Computed values

formula & system & theory & result \\
\hline
gaseous CHF2CF2CHF2 & name: 1,1,2,2,3,3-hexafluoropropane & ωB97X-D3(BJ) & Hirshfeld charge on each F atom -0.08 e; Hirshfeld charge on each CH group 0.18 e; Hirshfeld charge on the C atom that bears no H 0.09 e \\
gaseous CF3CO & name: trifluoroacetyl radical & ωB97X-D3(BJ) & Hirshfeld charge on each F atom -0.06 e; least positive Hirshfeld charge on one C atom 0.09 e; most positive Hirshfeld charge on one C atom 0.22 e; Hirshfeld charge on the O atom -0.13 e; Hirshfeld spin population on each F atom 0.01; lowest Hirshfeld spin population on one C atom 0.14 \\
gaseous PhCF3⁺ & doublet, cation of: trifluoromethylbenzene & ωB97X-D3(BJ) & Hirshfeld charge on each F atom -0.06 e; least positive Hirshfeld charge on one C atom that bears no H 0.01 e; most positive Hirshfeld charge on one C atom that bears no H 0.25 e; least positive Hirshfeld charge on one CH group 0.14 e; most positive Hirshfeld charge on one CH group 0.24 e; Hirshfeld spin population on each F atom 0.00 \\
gaseous CF3OO⁻ & singlet, anion of: trifluoromethylperoxyl radical & ωB97X-D3(BJ) & Hirshfeld charge on each F atom -0.14 e; Hirshfeld charge on the C atom 0.20 e; least positive Hirshfeld charge on one O atom -0.53 e; most positive Hirshfeld charge on one O atom -0.22 e \\
gaseous C2F2 & name: difluoroacetylene & ωB97X-D3(BJ) & Hirshfeld charge on each F atom -0.01 e; Hirshfeld charge on each C atom 0.01 e \\